Computed values

Crystal & Space group & System & Method & Remark & Result \\
\hline
magnesium monoxide & - & mercury atom occupying a magnesium lattice site (HgMg), charge 0, atom: Mg with 6 O at 1.98 to 2.12 Å, 4.3 Å from the defect & HSE06 ΔSCF on r2SCAN geometries & such values missed their lab check, which had only other elements; the frozen core may make Mg's shifts 10 to 20% too large & binding-energy shift of the Mg 2p photoemission peak from its position in the defect-free material -0.25 eV \\
decomposition of adsorbed Rh(CH2CHCH2)3 to adsorbed Rh(CH2CHCH2)2 and CH2CHCH2 over the rhodium (211) surface with 2.2 preadsorbed CH2CHCH2 per square nanometer & - & simulation cell of 1.78 nm² in the surface plane & harmonic transition-state theory on rev-vdW-DF2 & this method missed its lab check on clean surfaces' barriers; no saddle, as the path falls straight to the products; may be too fast, as any rise to the separated fragments isn't counted & base-10 logarithm of the forward reaction rate constant in s⁻¹ at 200 °C 12.2; base-10 logarithm of the forward reaction rate constant in s⁻¹ at 300 °C 12.3; base-10 logarithm of the forward reaction rate constant in s⁻¹ at 400 °C 12.4; log₁₀ of the reaction probability per gas-surface collision at 300 °C, without blocking by the layer 0.0 \\
Hf0.5Zr0.5O2 (polar orthorhombic Pca2₁) doped with Gd on 12.5% of the cation sublattice and charge-balanced by vacancies on 3.12% of O sites & - & polar-phase (111) in-plane lattice, ε∥ = +2%, this phase in its lowest-energy epitaxial orientation, single quasirandom Hf14Zr14Gd4O62 supercell & r2SCAN+rVV10 & the best-oriented polar phase is strongly distorted & volume per cation 35.01 Å³; σin-plane, mean (+ tensile, − compressive) 5.2 GPa \\
trinickel silicide & Pm-3m, #221 & phosphorus interstitial defect (P_i), PH3/H2 atmosphere at 1 bar per gas, in the absence of compound formation & RPBE on rescaled r2SCAN geometries & not checked against measurements; the small cell strains the interstitial, raising its energy & base-10 logarithm of the solid solubility of phosphorus at 100 °C in atoms per matrix atom -33.3; base-10 logarithm of the solid solubility of phosphorus at 400 °C in atoms per matrix atom -17.9; base-10 logarithm of the solid solubility of phosphorus at 800 °C in atoms per matrix atom -10.7 \\
La2O3(0001) (hexagonal), starting from the bare surface, with 3.3 O per square nanometre exchanged for 2 Br apiece & - & reaction O(surface) + 2 HBr(g) → 2 Br(surface) + H2O(g), lateral cell area of 1.20 nm² & rev-vdW-DF2//r2SCAN+rVV10 & not checked against measurements; a rebuilt layer, which a real surface needn't reach & integral reaction energy at this coverage, averaged from zero coverage -2.74 eV; average reaction energy from 1.7 per nm² to this coverage -3.02 eV \\
monoclinic gallia & - & magnesium–hafnium defect pair (MgGa–HfGa), charge 0, on the Ga site with 6 O at 1.94 to 2.07 Å, atom: O with 2 Ga at 1.86 to 2.02 Å, 1 Hf at 2.10 Å and 1 Mg at 2.19 Å, 2.1 Å from the defect & HSE06 ΔSCF on r2SCAN geometries & such values missed their lab check & O 1s core-level shift relative to the same site in the perfect crystal -0.01 eV; O 1s BE shift referenced to the mean over O sites in the pristine host 0.09 eV \\
one V atom on a free-standing trigonal-prismatic (1H) WSe2 monolayer missing two adjacent Se atoms from its upper face & - & - & RPBE on r2SCAN+rVV10 geometries & not checked against measurements & through-layer migration barrier for an atom landing on the upper face, relative to its landing site 2.71 eV; penetration barrier from below, relative to the landing site 0.42 eV \\
thermal ALD of Ir on Ir(111) from Ir(cod)Cp, then O3 & - & doses: 10 Pa for 2 s then 100 Pa for 10 s, with 5 s purges, cod: 1,5-cyclooctadiene & a mean-field microkinetic model on optB88-vdW//rev-vdW-DF2 (worse than guessing on published processes) & this model missed its lab check; the model has no sink for the precursor's carbon, so any that stays limits growth; saturation is unsure, as dense layers rebuild the surface; etching, with solid C favoured; that may be false, as this functional puts deposition too far uphill; the outcome rests on a by-product's vapour pressure, which is very unsure; the cycles swing, perhaps falsely, and their mean is taken; etching may be this functional's error & net number of Ir atoms deposited per unit area per cycle at 400 °C -2.0 atoms/nm² \\
fluorinated wurtzite ZnO(10-10) slab, 11.9 F per nm² & - & surface Zn atom (bonded to 2 O and 2 F, and to Cl of the adsorbate; 2.6 Å below the adsorbate-free surface's top heavy atom) beside reacted TiCl4 (split into Cl3Ti (on F, O and Zn) and Cl (on Zn)), coverage = 0.75/nm2 & r2SCAN ΔSCF on r2SCAN+rVV10 geometries & its lab check passed, but had no case like this; the surface is metastable, as it has a lower form; its calibration, in a metal, may not carry over; other products may be lower & Zn 2p3/2 BE (vs. E_vac of the adsorbate-free surface, one-point calibration to experiment) 1028.73 eV \\
Al(acac)(CH3)2 → Al(CH3)2 + acac, all adsorbed on Ni(111) & - & acac: acetylacetonate & harmonic transition-state theory on rev-vdW-DF2 & this method missed its lab check on barriers; DFT didn't follow the whole path & log10 of the reverse reaction rate per site in s⁻¹ at unit coverages and 300 °C 12.0; log10 of the reaction probability per gas-surface collision at 300 °C -1.5 \\
ferroelectric o-phase (Pca21) Hf0.5Zr0.5O2 (001) layer between two grounded Ti-terminated TiN (111) contacts & - & 8-cation-layer single-domain film, chemically ordered alloy, rock-salt TiN electrodes strained to match it, abrupt interfaces, polarization relative to cubic fluorite, H-enriched top interface (1/2 atom added per outermost cation), polarized toward the top electrode & LDA on r2SCAN+rVV10 geometries & not checked against measurements; the reference film became distorted at an interface & change in conduction band offset at the top electrode relative to the stoichiometric interface 0.94 eV \\
[Hf(C2O4)2(OH)2(H2O)]2- (solvent: water) & - & pentagonal bipyramidal, singlet, ligand bound by 4 carboxyl O; ligand, in any protonation state: oxalate & ωB97M-V/SMD//B3LYP-D4 with 12 explicit outer waters & - & summed IAO partial charge of the outer waters -0.30 e \\